DFT results

According to r2SCAN+rVV10, Ce(NH3)3Cl3 (P-1, no. 2) has a magnetization M of 0.06 μB/atom.

According to r²SCAN, MoCrP (Pnma) has a maximum local spin magnetic moment μ_spin within a sphere of 1.93 Bohr magnetons and an altermagnetic stabilisation energy, min E_other − min EAM of -38 meV per magnetic atom.

According to r2SCAN+rVV10, TlNbOCl4 (Pbca) has an effective mass of electrons along the crystallographic b axis of 1.5 m₀, an electron effective mass along [001] of 3.9 m₀ and an effective electron mass in the a direction of 24 m₀.

At the r²SCAN level, MgTiPtGa (F-43m, no. 216) shows an intraband plasma frequency of 4.37 eV, a r.m.s. Fermi speed of 4.86 ×10⁵ m/s and a bulk resistivity × electron mean free path of 13.3 ×10⁻¹⁶ Ω m².

At the r2SCAN+rVV10 level, CaGeSe2 (P2_1/m, no. 11) shows an average electron effective mass of 0.36 m₀.

At the r²SCAN level, La2AgGa7 (P4mm, no. 99) shows an unscreened free-carrier plasma energy ħω_p of 3.39 eV, an unscreened plasma energy (minimum over polarisation directions) of 2.20 eV, a lowest plasmon energy of 13.23 eV, a plasmonic figure of merit −ε′/ε″ at 633 nm of 0.19, a solar absorptivity of the opaque material of 35 % and a visible light transmittance of a 10 nm film of 17 %.

According to r2SCAN+rVV10, C13H9Cl2N5O2S (P-1, no. 2) has a hole effective mass mh* at 9° from the b* axis of 1.9 m₀ and a mh* (9° from a) of 2.6 m₀.

At the r²SCAN level, Sc2HfNi4Ge2Si2 (Immm, no. 71) (remark: metallic, and in good metals electrons carry most of the heat) shows a Pugh's ductility index (B/G) of 1.53, a longitudinal wave speed cL of 6.26 km s⁻¹, a shear-wave speed cs of 3.70 km s⁻¹, an average acoustic velocity of 4.09 km s⁻¹, a Debye temperature (ΘD) of 502 K and a minimum lattice thermal conductivity κ_min of 1.3 W/mK.

According to r2SCAN + spin-orbit coupling, C15H21Br3 (R3, no. 146) has an energy separation of the spin-split valence bands of 5 meV, a spin-splitting coefficient αVB of 0.07 eV Å, an energy separation of the spin-split conduction bands of 0.00 meV and a spin-splitting coefficient αCB of 0.10 eV Å.

According to r²SCAN, Sc2RhSi2 (C2/m, no. 12) has an average atomic basin volume of scandium from Bader analysis of 11.4 Å³, an average atomic basin volume of rhodium from Bader analysis of 21.2 Å³ and an average atomic basin volume of silicon from Bader analysis of 20.5 Å³.

According to r2SCAN+U, Mg2CoWO6 (P2_1/c, no. 14) has a Neel temperature of 15 K, a mean-field ordering temperature of 21 K, a Curie–Weiss θ of -27 K, an energy width of the spin-wave spectrum of 4.1 meV, a spin-wave velocity along the fastest direction of 2.7 km s⁻¹ and a lowest magnon velocity of 2.0 km s⁻¹.

At the r²SCAN level, Ca2CuSn (P4/mmm, no. 123) shows a calculated energy gap including spin-orbit interaction of 0.00 eV.

According to r²SCAN, HfZrRhPd (F-43m, no. 216) has an average atomic basin volume of hafnium from Bader analysis of 14.1 Å³, an average atomic basin volume of zirconium from Bader analysis of 13.7 Å³, an average atomic basin volume of rhodium from Bader analysis of 22.7 Å³ and an average atomic basin volume of palladium from Bader analysis of 21.0 Å³.

At the r²SCAN level, Ta2Rh6B (Fm-3m, no. 225) shows a L* of 80, an a* coordinate in CIELAB color space of -3, a b* (CIELAB color) of -4 and a metric chroma C*ab of 5.

According to r²SCAN, Ti6VBi (Amm2, no. 38) (remark: elastically unstable) has an elastic constant C44 of 63.9 GPa, an elastic constant C55 of -3.3 GPa and an elastic constant C66 of 63.2 GPa.

According to r2SCAN+rVV10, CsTa4S8 (R-3m, no. 166) has an unscreened free-carrier plasma energy ħω_p of 3.74 eV, an unscreened plasma energy (minimum over polarisation directions) of 0.40 eV, a lowest plasmon energy of 2.53 eV, a transparency window width above the plasmon energy of 0.00 eV, a plasmonic figure of merit −ε′/ε″ at 633 nm of 0.29 and a solar absorptivity of the opaque material of 58 %.